Compound	Space group	System	Functional	Isotropic ¹⁴N hyperfine coupling a [MHz]	Axial ¹⁴N hyperfine coupling b (A∥ = a + 2b) [MHz]	Quadrupole coupling eQVzz/h of ¹⁴N [MHz]	Net spin on the atom (in its Voronoi cell) [electrons]
β-Si₃N₄	P6₃/m	V_Si-Oᵢ complex, charge +3, spin 1/2, about C1 symmetry, nucleus: N with 2 N at 1.35 to 1.36 Å and 1 O at 1.37 Å, part of the defect and with the most spin	PBEsol on HSE06 geometries	46.4	26.0	-6.05	0.402